gaseous SeF4, name: selenium tetrafluoride
functional: G0W0@ωB97X-D3(BJ)//ωB97X-D3(BJ)
remark: not checked against measurements
binding energy of occupied level 8, counted from the highest, with levels of like energy grouped: 25.3 eV
binding energy of occupied level 9, counted from the highest, with levels of like energy grouped: 36.9 eV
binding energy of occupied level 10, counted from the highest, with levels of like energy grouped: 38.6 eV
binding energy of occupied level 11, counted from the highest, with levels of like energy grouped: 39.9 eV

gaseous Te(NH2)(NEtMe), name: amido(ethylmethylamido)tellurium
functional: G0W0@ωB97X-D3(BJ)//ωB97X-D3(BJ)
remark: not checked against measurements
binding energy of occupied level 8, counted from the highest, with levels of like energy grouped: 14.6 eV
binding energy of occupied level 9, counted from the highest, with levels of like energy grouped: 15.2 eV
binding energy of occupied level 10, counted from the highest, with levels of like energy grouped: 15.6 eV
binding energy of occupied level 11, counted from the highest, with levels of like energy grouped: 16.0 eV
binding energy of occupied level 12, counted from the highest, with levels of like energy grouped: 16.6 eV
binding energy of occupied level 13, counted from the highest, with levels of like energy grouped: 18.4 eV

gaseous ZnMe2(PH3), name: dimethyl(phosphine)zinc
functional: G0W0@ωB97X-D3(BJ)//ωB97X-D3(BJ)
remark: not checked against measurements
binding energy of occupied level 8, counted from the highest, with levels of like energy grouped: 15.9 eV
binding energy of occupied level 9, counted from the highest, with levels of like energy grouped: 16.1 eV
binding energy of occupied level 10, counted from the highest, with levels of like energy grouped: 21.2 eV
binding energy of occupied level 11, counted from the highest, with levels of like energy grouped: 21.5 eV

gaseous TeCl(OEt), name: chloro(ethoxo)tellurium
functional: G0W0@ωB97X-D3(BJ)//ωB97X-D3(BJ)
remark: not checked against measurements
binding energy of occupied level 8, counted from the highest, with levels of like energy grouped: 16.0 eV
binding energy of occupied level 9, counted from the highest, with levels of like energy grouped: 16.5 eV
binding energy of occupied level 10, counted from the highest, with levels of like energy grouped: 19.8 eV
binding energy of occupied level 11, counted from the highest, with levels of like energy grouped: 20.7 eV
binding energy of occupied level 12, counted from the highest, with levels of like energy grouped: 24.4 eV
binding energy of occupied level 13, counted from the highest, with levels of like energy grouped: 25.2 eV

gaseous Al(SiMe3)Cl2, name: dichloro(trimethylsilyl)aluminium
functional: G0W0@ωB97X-D3(BJ)//ωB97X-D3(BJ)
remark: not checked against measurements
binding energy of occupied level 8, counted from the highest, with levels of like energy grouped: 14.2 eV
binding energy of occupied level 9, counted from the highest, with levels of like energy grouped: 14.6 eV
binding energy of occupied level 10, counted from the highest, with levels of like energy grouped: 14.6 eV
binding energy of occupied level 11, counted from the highest, with levels of like energy grouped: 15.0 eV
binding energy of occupied level 12, counted from the highest, with levels of like energy grouped: 16.2 eV
binding energy of occupied level 13, counted from the highest, with levels of like energy grouped: 22.3 eV